DFT results

With PBEsol, we obtain for a Ga atom occupying a Pt lattice site (8-fold site) in Ca2Pt6Pd2P [Cm, No. 8] (sublattice concentration 1/18) a DOS within ~0.4 eV of E_F of 0.455 states/eV per atom.
With HSE12, we obtain for a Zn atom occupying a Pt lattice site (next to 6 Pt and 6 Sc) in ScPt2 [Fddd, No. 70] (sublattice concentration 1/16) a DOS within ~0.4 eV of E_F of 0.183 states/eV per atom.